Simulation summary

Task: estimate the LAK result for rhombohedral Sc2BiAs (R-3m).
Answer: calculated band gap 0.00 eV

Task: estimate the AM05 result for monoclinic HgBiSbF8 (Cm).
Answer: calculated band gap 2.72 eV

Task: estimate the r2SCAN meta-GGA result for rhombohedral InGa3P2Sb2 (R3m) (+1.5% shear strain between [11-20] and [1-100]).
Answer: calculated band gap 0.00 eV

Q: What does PBEsol+DMFT give for monoclinic VZn5 (P2/m) (on the lattice of ZrZn5)?
A: The calculated band gap is 0.00 eV.

Task: estimate the SCAN+rVV10 result for tetragonal LiLuS2 (I41/amd).
Answer: calculated band gap 2.25 eV

Q: What does WC give for monoclinic Ba2ReH7 (Cm) (+0.8% biaxial strain in the (001) plane)?
A: The calculated band gap is 1.34 eV.

Task: estimate the DFT (PBEsol) result for triclinic In2Si2S3O3 (P1) (-1% uniaxial strain along [001]).
Answer: calculated band gap 1.55 eV

Task: estimate the HSE06 hybrid DFT result for orthorhombic LaSc3 (Cmmm).
Answer: calculated band gap 0.00 eV